Computed values

We ran DFT-PBEsol on ZrMoSn2S8 (C2/m) (-2.4% uniaxial strain along [100]) and found that its V/N is 22.1 Å³/atom.

We ran DFT-r2SCAN on TaV8Mo (C2/m) and found that its V/N is 14.0 Å³/atom.